First-principles data

(10-10) ordered InP<sub>0.25</sub>As<sub>0.75</sub> surface (space group R-3m), 5.7 Å thick film; DFT-PBEsol; electronic density of states near the Fermi level (within about 0.2 eV): 0.303 states/eV per atom
(100) Ni<sub>3</sub>Al surface (space group Pmmn), 6.1 Å thick film; PET-OMat-S (machine-learned potential); specific surface energy: 1.86 J/m^2